Task: estimate the rev-vdW-DF2 result for Bi6Se2S4Te3 (Cm, #8).
Answer: mixing energy relative to Bi2Se2Te and Bi2S2Te in the R-3m structure 0.616 meV per atom and harmonic average of the effective mass of holes over crystal directions 0.511 mₑ